Calculated properties

| Compound | Space group | Case | Method | Remark | Result |
|---|---|---|---|---|---|
| S3SiTl2 | P-1 | lead atom occupying a thallium lattice site (PbTl), Wyckoff position 2i (0.31, 0.26, 0.61), at the chemical potential limit that most favours the defect | r²SCAN+rVV10 with HSE06 band edges | - | defect formation energy at the valence band maximum (q = +1) -1.08 eV; defect formation energy at the valence band maximum (q = 0) 1.10 eV; defect formation energy at the valence band maximum (q = -1) 3.42 eV |
| GeMgO3 ilmenite | - | chlorine atom occupying an oxygen lattice site (ClO), under the most favorable growth conditions for the defect | r²SCAN with HSE06 band edges | further charges may be stable | defect formation energy at the valence band maximum (q = +1) -0.39 eV; defect formation energy at the valence band maximum (q = -1) 10.87 eV |